Simulation summary

We ran HSE06 on MgBeHfS4 in Pnma and found that its theoretical min. direct gap is 2.50 eV and its theoretical electronic band gap E_g with SOC included is 2.40 eV.
We ran HSE06 on Ir8K15O30Sc7 in C2/m, monoclinic and found that its theoretical min. direct gap is 3.40 eV, its theoretical electronic band gap E_g with SOC included is 3.36 eV, its crystallographic density D_x is 6.17 g/cm3 and its decomposition energy (negative if stable) is 23 meV per atom.
We ran HSE06 on delafossite CoCuO2 and found that its theoretical min. direct gap is 3.25 eV.
When HgZnAsI in Pmma is calculated with HSE06+D3, the theoretical min. direct gap is 2.39 eV, the theoretical electronic band gap E_g with SOC included is 2.27 eV, the crystallographic density D_x is 6.68 g/cm3 and the decomposition energy (negative if stable) is 26 meV per atom.
We ran HSE06 on Na3AgO2 in Ibam and found that its theoretical min. direct gap is 2.48 eV, its crystallographic density D_x is 3.95 g/cm3 and its decomposition energy (negative if stable) is -19 meV per atom.
We ran HSE06 on TlInP2 in P-4m2 and found that its theoretical min. direct gap is 0.43 eV.
We ran HSE06 on AgGaO4Zn2 in I-42m, tetragonal and found that its theoretical min. direct gap is 1.91 eV and its theoretical electronic band gap E_g with SOC included is 1.59 eV.
When YNiO3 in R-3 is calculated with r²SCAN+U, the theoretical min. direct gap is 0.54 eV.
When F2Mg3N2O2Se6Y6 in P-1, triclinic is calculated with HSE06, the theoretical min. direct gap is 3.54 eV.
When GeHfSe4 in P2_1/c, monoclinic is calculated with HSE06, the theoretical min. direct gap is 1.39 eV.
When GeIn2N4Zn in P-4, tetragonal is calculated with HSE06, the theoretical min. direct gap is 1.13 eV and the theoretical electronic band gap E_g with SOC included is 1.13 eV.
When Cs3F3K2O8Sr2Ta2 in P2_1/c, monoclinic is calculated with PBE0, the theoretical min. direct gap is 5.99 eV, the crystallographic density D_x is 4.21 g/cm3 and the decomposition energy (negative if stable) is 19 meV per atom.
When Ga3BN4 in Cm is calculated with HSE06, the theoretical min. direct gap is 3.67 eV, the theoretical electronic band gap E_g with SOC included is 3.67 eV, the crystallographic density D_x is 5.79 g/cm3 and the decomposition energy (negative if stable) is 281 meV per atom.
We ran r2SCAN on CNaY in I4/mmm, tetragonal and found that its theoretical min. direct gap is 0.14 eV.
When Al2CsHf2N10Sc5 in P-3m1, trigonal is calculated with HSE06, the theoretical min. direct gap is 0.90 eV.
We ran HSE06 on chalcopyrite CuGaS2 and found that its theoretical min. direct gap is 2.15 eV, its crystallographic density D_x is 4.32 g/cm3 and its decomposition energy (negative if stable) is -103 meV per atom. As measured, CuGaS2 (I-42d) has a band gap of 2.53 eV (chalcopyrite, 298 K, direct) and a density of 4.35 g/cm³ (chalcopyrite).